According to r²SCAN, ZrTi₂O (zirconium titanium oxide) (space group Cmmm) has a density of 5.69 g/cm³, an energy above competing phases of -33 meV/atom, a cohesive energy of 6.03 eV/atom and a states at Fermi level of 0.57 per eV per atom.
According to r²SCAN, Ba₅Nb₄O₁₅ (barium niobium oxide) (space group P3̄m1) has a density of 6.24 g/cm³, an energy above competing phases of -42 meV/atom and a cohesive energy of 6.48 eV/atom.
According to r²SCAN+rVV10, Ta₃In intermetallic (space group P4/mmm) has a density of 14.75 g/cm³, an energy above competing phases of -1 meV/atom, a cohesive energy of 6.93 eV/atom and a states at Fermi level of 0.48 per eV per atom.
At the r²SCAN level, USc₅C₅ (uranium scandium carbide) (space group C2/m) shows a density of 5.39 g/cm³, an energy above competing phases of -11 meV/atom, a cohesive energy of 6.40 eV/atom and a states at Fermi level of 0.11 per eV per atom.
At the r²SCAN level, InNbO₃ (indium niobium oxide) (space group R3̄) shows a density of 4.80 g/cm³, an energy above competing phases of 61 meV/atom and a cohesive energy of 5.76 eV/atom.
According to r²SCAN, MgNi4Ga3 (space group Im-3m) has a density of 7.97 g/cm³, an energy above competing phases of 35 meV/atom, a cohesive energy of 3.95 eV/atom and a states at Fermi level of 0.47 per eV per atom.
According to r²SCAN, Er2AlSi3 (space group Pnma) has a density of 6.32 g/cm³, an energy above competing phases of 24 meV/atom and a states at Fermi level of 0.57 per eV per atom.
According to r²SCAN, Lu₄Mg₃O₉ (lutetium magnesium oxide) (space group R32) has a density of 7.30 g/cm³, an energy above competing phases of 232 meV/atom and a cohesive energy of 6.30 eV/atom.
At the r²SCAN level, Ti3V2Ge3 (space group P63/mcm) shows a density of 6.35 g/cm³, an energy above competing phases of -29 meV/atom, a cohesive energy of 5.06 eV/atom and a states at Fermi level of 0.43 per eV per atom.
At the r²SCAN level, ScIr₃B (scandium iridium boride) (space group Pm3̄m) shows a density of 15.05 g/cm³, an energy above competing phases of 92 meV/atom, a cohesive energy of 7.02 eV/atom and a states at Fermi level of 0.42 per eV per atom.
According to r²SCAN, Zr₃Co intermetallic (space group Cmcm) has a density of 6.93 g/cm³, an energy above competing phases of 24 meV/atom, a cohesive energy of 5.58 eV/atom and a states at Fermi level of 0.99 per eV per atom. In the lab, Zr3Co (Cmcm) shows a density of 7.07 g/cm³ (PuBr3 (BRe3) type).
At the r²SCAN level, La₅Si₃ (lanthanum silicide) (space group P6₃/mcm) shows a density of 5.36 g/cm³, an energy above competing phases of 31 meV/atom, a cohesive energy of 4.85 eV/atom and a states at Fermi level of 0.69 per eV per atom. Measurements on La5Si3 (I4/mcm) find a density of 5.828 g/cm³ (X-ray).
At the r²SCAN level, Hf₅GaSn₃ intermetallic (space group P6₃/mcm) shows a density of 11.78 g/cm³, an energy above competing phases of -57 meV/atom, a cohesive energy of 5.47 eV/atom and a states at Fermi level of 0.53 per eV per atom.
At the r²SCAN level, Sc₂Pd₃ intermetallic (space group Cmcm) shows a density of 7.94 g/cm³, an energy above competing phases of 32 meV/atom, a cohesive energy of 4.96 eV/atom and a states at Fermi level of 0.52 per eV per atom.
At the r²SCAN level, LaCuOSe (space group P4/nmm) shows a density of 6.81 g/cm³, an energy above competing phases of -41 meV/atom and a cohesive energy of 5.52 eV/atom.
At the r²SCAN level, dolomite-type BaTi(BO3)2 (space group R-3) shows a density of 4.18 g/cm³, an energy above competing phases of -13 meV/atom and a cohesive energy of 6.64 eV/atom.